Within ωB97M-V/C-PCM//B3LYP-D4, the aqueous oxidation of the Ge-H bond of Ge(SiH3)2F-H (a cluster model of SiGe) by HO2⁻ (3 further explicit waters, etchant at 1 mol/L, multistep oxidation) (remark: this method missed its lab check; probably too high, as this functional overestimates saddles with a long O-O bond) is found to have a Gibbs energy of the second transition state relative to the separated reactants (Ge-O forms, H-O forms, Ge-H breaks, O-O breaks and H transfer, 25 °C) of 89.6 kJ/mol.
the Si–O bond-breaking reaction of water with SiF$_3$-OSi(OH)$_3$ (a cluster mimicking SiO$_2$) promoted by F⁻(aq) (3 added explicit waters, c(etchant) = 1 mol/L, along the associative path) was studied in ωB97M-V/SMD//B3LYP-D4 (remark: this method missed its lab check; the vibrations don't confirm a saddle), where its Gibbs free energy of TS2 (Si–O bond cleavage with H transfer) relative to the separated reactants at 25 °C equals 18.2 kJ mol⁻¹.
the aqueous cleavage of the Si-N bond of Si(SiH3)(NH2)2-NHSiH3 (a cluster model of silicon-rich nitride) by acid hydrolysis with H3O⁺ (3 added explicit waters, c(etchant) = 1 mol/L, along the associative path) was studied in LC-ωPBE-D3(BJ)/SMD//B3LYP-D4 (remark: this method missed its lab check; in ωB97M-V/SMD it lies below a neighboring minimum, so is no barrier from that side), where its ΔG of TS2 vs. separated reactants (H transfer, 25 °C) equals -12.6 kJ mol⁻¹ and its ΔG‡ for H transfer via TS3 measured from the separated reactants at 25 °C equals -1.3 kJ mol⁻¹.
Within LC-ωPBE-D3(BJ)/SMD//B3LYP-D4, the H$_3$PO$_4$-mediated splitting of the Hf–O bond in the HfF$_3$-OSi(OH)$_3$ cluster model of hafnium silicate in aqueous media (pathway with the entering group first bound to the metal, at 1 M etchant with 3 more explicit waters) (remark: this method missed its lab check; in ωB97M-V/SMD it lies below a neighboring minimum, so is no barrier from that side; includes the metal's uptake of water; the metal may hold too few waters; forms with a further bridge, which can be much lower, were left out) is found to have a ΔG of TS2 vs. separated reactants (H transfer, 25 °C) of -52.0 kJ mol⁻¹.
the aqueous cleavage of the Si-O bond of Si(OH)2F-OSi(OH)3 (a cluster model of SiO2) by NH2OH (by its O) (3 further explicit waters, etchant at 1 mol/L, associative path) was studied in r2SCAN-D4/SMD//B3LYP-D4 (remark: this method missed its lab check; in ωB97M-V/SMD it lies below a neighboring minimum, so is no barrier from that side), where its ΔG(TS2, 3 H transfers) vs. separated reactants at 25 °C equals 53.2 kJ mol⁻¹.
Within ωB97M-V/C-PCM//B3LYP-D4, Ge-Ge scission by OH⁻(aq) (Ge model cluster: GeH$_2$F-GeH$_3$) (3 added explicit waters, c(etchant) = 1 mol/L, along the associative path) (remark: this method missed its lab check; no saddle was found, so a constrained structure stands in for it) is found to have a relative Gibbs energy of TS2 (Ge-Ge cleavage, 25 °C, separated reactants = 0) of 57.2 kJ mol⁻¹.
Within LC-ωPBE-D3(BJ)/SMD//B3LYP-D4, the splitting of the silicon–nitrogen bond of Si(NH$_2$)$_2$-NH in the Si(NH$_2$)$_2$NH(SiH$_2$NH)$_2$ ring, a molecular model of silicon nitride, on reaction with HF in water (3 added explicit waters, c(etchant) = 1 mol/L, along the associative path) (remark: this method missed its lab check; in ωB97M-V/SMD it lies below a neighboring minimum, so is no barrier from that side) is found to have a ΔG of TS2 vs. separated reactants (H transfer, 25 °C) of 1.0 kJ mol⁻¹ and a TS4 Gibbs energy ΔG referenced to the separate reactants at 25 °C (Si–N bond rupture) of -5.1 kJ mol⁻¹.
Within LC-ωPBE-D3(BJ)/SMD//B3LYP-D4, the aqueous cleavage of the Si-O bond of Si(OSiH3)2(OH)-OSiH3 (a cluster model of SiO2) by HF with acetic acid (3 further explicit waters, etchant at 1 mol/L, its parts already together, associative path) (remark: this method missed its lab check; in ωB97M-V/SMD it lies below a neighboring minimum, so is no barrier from that side) is found to have a ΔG of TS2 vs. separated reactants (H transfer, 25 °C) of 43.3 kJ mol⁻¹ and a ΔG(separated reactants → Si-O cleavage TS3) at 25 °C of 44.8 kJ mol⁻¹.
Within DLPNO-CCSD(T)/CBS//B3LYP-D4 plus ωB97M-V/SMD solvation, the aqueous cleavage of the Si-Ge bond of SiH(GeH3)(OH)-GeH3 (a cluster model of SiGe) by water (3 further explicit waters, in pure water, direct path with no adduct) (remark: this method missed its lab check; in ωB97M-V/SMD it lies below a neighboring minimum, so is no barrier from that side) is found to have a ΔG of TS2 vs. separated reactants (H transfer, 25 °C) of 69.4 kJ mol⁻¹.
Si–Si bond cleavage in the silicon cluster model SiH$_2$(SiH$_3$)-SiH$_3$ by aqueous HO$_2$⁻ with the O–O bond left intact (3 added explicit waters, c(etchant) = 1 mol/L, along the associative path) was studied in DLPNO-CCSD(T)/CBS//B3LYP-D4 plus ωB97M-V/SMD solvation (remark: this method missed its lab check; no saddle was found, so a constrained structure stands in for it), where its relative Gibbs energy of TS2 (Si-Si cleavage, 25 °C, separated reactants = 0) equals 72.7 kJ mol⁻¹.
the aqueous cleavage of the Si-O bond of SiH2(SiH3)-OH (a cluster model of silicon) by HF with H3O⁺ (3 further explicit waters, etchant at 1 mol/L, its parts already together, associative path) was studied in LC-ωPBE-D3(BJ)/SMD//B3LYP-D4 (remark: this method missed its lab check; no saddle was found, so a constrained structure stands in for it), where its ΔG of TS2 vs. separated reactants (Si–O cleavage, 25 °C) equals 17.6 kJ mol⁻¹.
Ge-Ge scission by H2O(l) (Ge model cluster: GeF$_3$-GeH$_3$) (model with 3 extra explicit waters, reacting associatively in pure water) was studied in r2SCAN-D4/SMD//B3LYP-D4 (remark: this method missed its lab check; in ωB97M-V/SMD it lies below a neighboring minimum, so is no barrier from that side), where its ΔG(separated reactants → transition state 2) for forming the Ge–O bond at 25 °C equals 22.4 kJ mol⁻¹.
Within DLPNO-CCSD(T)/CBS//B3LYP-D4 plus ωB97M-V/SMD solvation, the aqueous cleavage of the Si-Sn bond of SiH3-SnH3 (a cluster model of SiGeSn) by F⁻ (3 further explicit waters, etchant at 1 mol/L, associative path) (remark: this method missed its lab check; no saddle was found, so a constrained structure stands in for it) is found to have a ΔG of TS2 vs. separated reactants (Si–Sn cleavage, 25 °C) of 34.4 kJ mol⁻¹ and a free energy of the Si–O bond-forming transition state TS3 relative to the isolated reactants at 25 °C of 32.3 kJ mol⁻¹.
the H$_3$PO$_4$-assisted reaction of H2O with Si(OSiH$_3$)$_3$-F (a fluorinated SiO$_2$ model cluster) that breaks the Si-F bond in aqueous solution (3 added explicit waters, c(etchant) = 1 mol/L, along the associative path) was studied in ωB97M-V/SMD//B3LYP-D4 (remark: this method missed its lab check; in ωB97M-V/SMD it lies below a neighboring minimum, so is no barrier from that side), where its ΔG of TS2 vs. separated reactants (H transfer, 25 °C) equals 57.1 kJ mol⁻¹.
Ge–H bond cleavage in the germanium cluster model GeH(GeH$_3$)F-H by OH⁻ in aqueous solution (3 added explicit waters, c(etchant) = 1 mol/L, along the associative path) was studied in ωB97M-V/C-PCM//B3LYP-D4 (remark: this method missed its lab check; no saddle was found, so a constrained structure stands in for it), where its ΔG of TS2 vs. separated reactants (Ge–H cleavage, 25 °C) equals 87.3 kJ mol⁻¹.
the aqueous HF + H$_3$PO$_4$ etch step that breaks the Si-O bond of the SiO$_2$ model cluster Si(OH)$_3$-OSi(OH)$_3$ (explicit solvation by 3 extra waters, 1 molar etchant in preassociated form, associative channel) was studied in PBE0-D3(BJ)/SMD//B3LYP-D4 (remark: this method missed its lab check; in ωB97M-V/SMD it lies below a neighboring minimum, so is no barrier from that side), where its ΔG of TS2 vs. separated reactants (H transfer, 25 °C) equals 29.0 kJ mol⁻¹.
the aqueous cleavage of the Si-C bond of Si(OH)3-C2H5 (a cluster model of a low-k film, as made or after a plasma) by water (3 further explicit waters, in pure water, dissociative path) was studied in ωB97M-V/C-PCM//B3LYP-D4 (remark: this method missed its lab check; no saddle was found, so a constrained structure stands in for it), where its ΔG(separated reactants → transition state 2) for forming the Si–O bond at 25 °C equals 139.1 kJ mol⁻¹.
Within LC-ωPBE-D3(BJ)/SMD//B3LYP-D4, Si-O bond breaking in silicon oxynitride (modeled by the cluster Si(NH$_2$)(OH)$_2$-OSiH$_3$) by H2O with assistance from H$_3$PO$_4$ in aqueous solution (3 added explicit waters, c(etchant) = 1 mol/L, along the associative path) (remark: this method missed its lab check; in ωB97M-V/SMD it lies below a neighboring minimum, so is no barrier from that side) is found to have a ΔG of TS2 vs. separated reactants (H transfer, 25 °C) of -6.3 kJ mol⁻¹ and a ΔG‡ for H transfer via TS3 measured from the separated reactants at 25 °C of 6.8 kJ mol⁻¹.
Within PBE0-D3(BJ)/SMD//B3LYP-D4, aqueous-phase scission of the gallium–arsenic bond in Ga(OH)$_2$(H$_2$O)-AsH$_2$ (a molecular model for GaAs) by the OH⁻ ion (no further explicit waters, etchant at 1 mol/L, hydrolysis) (remark: this method missed its lab check; in ωB97M-V/SMD it lies below a neighboring minimum, so is no barrier from that side; includes the metal's uptake of water; the metal may hold too few waters; with so few waters the separated reactants lie too high, so the etchant seems too reactive) is found to have a ΔG of TS2 vs. separated reactants (H transfer, 25 °C) of -26.7 kJ mol⁻¹.
Within ωB97M-V/C-PCM//B3LYP-D4, aqueous-phase scission of the silicon–germanium bond in SiH$_2$(GeH$_3$)-GeH$_3$ (a molecular model for SiGe) by the OH⁻ ion (3 added explicit waters, c(etchant) = 1 mol/L, along the associative path) (remark: this method missed its lab check; no saddle was found, so a constrained structure stands in for it; in ωB97M-V/SMD it lies below a neighboring minimum, so is no barrier from that side) is found to have a ΔG of TS2 vs. separated reactants (Si–Ge cleavage, 25 °C) of 20.3 kJ mol⁻¹.
Within ωB97M-V/SMD//B3LYP-D4, the aqueous cleavage of the Ge-N bond of Ge(OH)3-NH2 (a cluster model of the oxidised surface of a nitride of Ge) by acid hydrolysis with H3O⁺ (3 further explicit waters, etchant at 1 mol/L, associative path) (remark: this method missed its lab check; in ωB97M-V/SMD it lies below a neighboring minimum, so is no barrier from that side) is found to have a ΔG of TS2 vs. separated reactants (H transfer, 25 °C) of -12.8 kJ mol⁻¹.
Within DLPNO-CCSD(T)/CBS//B3LYP-D4 plus ωB97M-V/SMD solvation, hydrolysis of the Si–O bond in the SiO$_2$ cluster model Si(OH)$_2$F-OSiH$_3$ by H2O in aqueous solution (model with 3 extra explicit waters, reacting associatively in pure water) (remark: this method missed its lab check; in ωB97M-V/SMD it lies below a neighboring minimum, so is no barrier from that side) is found to have a ΔG of TS2 vs. separated reactants (H transfer, 25 °C) of 57.4 kJ mol⁻¹.
the aqueous cleavage of the Ge-O bond of Ge(OH)3-OGe(OH)3 (a cluster model of GeO2) by HBr (3 further explicit waters, etchant at 1 mol/L, its parts already together, associative path) was studied in ωB97M-V/SMD//B3LYP-D4 (remark: this method missed its lab check; in ωB97M-V/SMD it lies below a neighboring minimum, so is no barrier from that side), where its ΔG of TS2 vs. separated reactants (H transfer, 25 °C) equals 20.7 kJ mol⁻¹.
Within LC-ωPBE-D3(BJ)/SMD//B3LYP-D4, the aqueous cleavage of the Ga-As bond of Ga(OH)2(H2O)-AsH2 (a cluster model of GaAs) by water (no further explicit waters, etchant at 1 mol/L, hydrolysis) (remark: this method missed its lab check; no saddle was found, so a constrained structure stands in for it; includes the metal's uptake of water; the metal may hold too few waters) is found to have a ΔG of TS2 vs. separated reactants (Ga–As cleavage, 25 °C) of 74.8 kJ mol⁻¹.